First-principles data

the gas-phase ligand exchange Ga(CH3)3 + AlH(CH3)2 → GaH(CH3)2 + Al(CH3)3 by ωB97M-V//ωB97X-D3(BJ) (remark: not checked against measurements) → enthalpy of reaction at 298 K -12.3 kJ mol⁻¹, reaction Gibbs energy ΔrG at 100 °C and 1 bar -11.1 kJ mol⁻¹, reaction Gibbs energy ΔrG at 200 °C and 1 bar -10.9 kJ mol⁻¹, reaction Gibbs energy ΔrG at 300 °C and 1 bar -10.7 kJ mol⁻¹, reaction Gibbs energy ΔrG at 400 °C and 1 bar -10.5 kJ mol⁻¹
abstraction Ga(C2H5)3(g) + OH(g) → Ga(C2H4)(C2H5)2(g) + H2O(g) by PW6B95-D3(BJ)//ωB97X-D3(BJ) → enthalpy of reaction at 298 K -124.4 kJ mol⁻¹
gas-phase reaction PF3 → PF2 + F by rev-vdW-DF2//PBE0-D3(BJ) → reaction enthalpy at 298 K 557.1 kJ mol⁻¹
gas-phase reaction BMe2(iPr) → BHMe2 + propene by r2SCAN-D4//PBE0-D3(BJ) (remark: not checked against measurements) → reaction enthalpy at 298 K 123.9 kJ mol⁻¹
gas-phase reaction BH2F → BH + HF by ωB97M(2)//PBE0-D3(BJ) (remark: not checked against measurements) → reaction enthalpy at 298 K 493.9 kJ mol⁻¹
the gas-phase abstraction MoCl4 + H → MoCl3 + HCl by r2SCAN-D4//ωB97X-D3(BJ) (remark: the same calculation in ωB97M-V missed its lab check on transition metals' reaction enthalpies) → enthalpy of reaction at 298 K -75.2 kJ mol⁻¹
gas-phase ligand exchange Ir(C2H4)2Cp + AlCl3 → Ir(C2H4)2Cl + AlCpCl2 by PW6B95-D3(BJ)//ωB97X-D3(BJ) (remark: not checked against measurements) → enthalpy of reaction at 298 K 154.9 kJ mol⁻¹
gas-phase reaction SiH3CH3 → CH3 + SiH3 by CCSD(T)//PBE0-D3(BJ) (remark: not checked against measurements) → reaction enthalpy at 298 K 366.8 kJ mol⁻¹
the gas-phase reaction cyclo[C(CH3)(SiCl3)CHCHCHCH] → MeCp + SiCl3 by r2SCAN+rVV10//PBE0-D3(BJ) (remark: not checked against measurements) → reaction enthalpy at 298 K 264.6 kJ mol⁻¹
the gas-phase reaction cyclo[C(CH3)(SiH3)CHCHCHCH] → cyclo[C(SiH3)CHCHCHCH] + CH3 by RPBE//PBE0-D3(BJ) (remark: not checked against measurements) → reaction enthalpy at 298 K 254.3 kJ mol⁻¹
gas-phase oxidative addition Ir(C2H4)(acac) + H2O → IrH(C2H4)(acac)(OH), acac: acetylacetonate by PW6B95-D3(BJ)//ωB97X-D3(BJ) (remark: the same calculation in ωB97M-V missed its lab check on transition metals' reaction enthalpies) → enthalpy of reaction at 298 K -105.8 kJ mol⁻¹
the gas-phase reaction CH3CH(OH)CH2NCH2 → CH3CHCHNCH2 + H2O by CCSD(T)//PBE0-D3(BJ) (remark: not checked against measurements) → reaction enthalpy at 298 K 37.7 kJ mol⁻¹
gas-phase reaction Al(CH3)F2 → AlF2 + CH3 by CCSD(T)//PBE0-D3(BJ) (remark: not checked against measurements) → reaction enthalpy at 298 K 353.9 kJ mol⁻¹
gas-phase reaction AlH2Cp → AlHCp + H by PBE0-D3(BJ) (remark: not checked against measurements) → reaction enthalpy at 298 K 312.6 kJ mol⁻¹, reaction entropy ΔS at T = 298 K and p = 1 bar 113 J/(mol K)
insertion reaction SiHCl3 + SiF2 → SiHF2SiCl3 in the gas phase by PW6B95-D3(BJ)//ωB97X-D3(BJ) → enthalpy of reaction at 298 K -114.5 kJ mol⁻¹
gas-phase reaction Ir(EtCp)(chd) → Ir(chd) + EtCp, chd: 1,3-cyclohexadiene by ωB97M(2)//PBE0-D3(BJ) (remark: not checked against measurements) → reaction enthalpy at 298 K 560.0 kJ mol⁻¹
gas-phase reaction Ru2Cl4(CO)6 → Ru2Cl4(CO)5 + CO by ωB97M-V//PBE0-D3(BJ) in PySCF (remark: this method missed its lab check) → reaction enthalpy at 298 K 35.8 kJ mol⁻¹
the gas-phase reaction ZnH(NH2) → Zn + NH3 by CCSD(T)//PBE0-D3(BJ) (remark: not checked against measurements) → reaction enthalpy at 298 K 9.7 kJ mol⁻¹
bimolecular gas-phase exchange RhH(CO)4 + Al(CH3)3 → Rh(CH3)(CO)4 + AlH(CH3)2 by ωB97M-V//ωB97X-D3(BJ) (remark: not checked against measurements) → enthalpy of reaction at 298 K 77.2 kJ mol⁻¹, reaction Gibbs energy ΔrG at 100 °C and 1 bar 78.0 kJ mol⁻¹, reaction Gibbs energy ΔrG at 200 °C and 1 bar 77.9 kJ mol⁻¹, reaction Gibbs energy ΔrG at 300 °C and 1 bar 77.8 kJ mol⁻¹, reaction Gibbs energy ΔrG at 400 °C and 1 bar 77.7 kJ mol⁻¹
the gas-phase reaction SiH3N(CH3)2 → SiH2N(CH3)2 + H by optB88-vdW//PBE0-D3(BJ) (remark: not checked against measurements) → reaction enthalpy at 298 K 357.1 kJ mol⁻¹
CrO2Cl2 + HCOOH → CrO2(HCOO)Cl + HCl (gas-phase protonolysis) by r2SCAN-D4//ωB97X-D3(BJ) (remark: the same calculation in ωB97M-V missed its lab check on transition metals' reaction enthalpies) → enthalpy of reaction at 298 K 34.2 kJ mol⁻¹
vapor-phase conversion of Ru(CO)4 into RuH(NH2)(CO)4 via NH3 oxidative addition by r2SCAN-D4//ωB97X-D3(BJ) (remark: the same calculation in ωB97M-V missed its lab check on transition metals' reaction enthalpies) → enthalpy of reaction at 298 K -13.0 kJ mol⁻¹
gas-phase reaction HfCp2Me2 + H2O → HfCpMe2(OH) + CpH by ωB97M(2)//PBE0-D3(BJ) (remark: not checked against measurements) → reaction enthalpy at 298 K 36.7 kJ mol⁻¹
gas-phase reaction Al(N(CH3)2)I2 → Al(N(CH3)2)I + I by PBE0-D3(BJ) (remark: not checked against measurements) → reaction enthalpy at 298 K 332.3 kJ mol⁻¹, reaction entropy ΔS at T = 298 K and p = 1 bar 140 J/(mol K)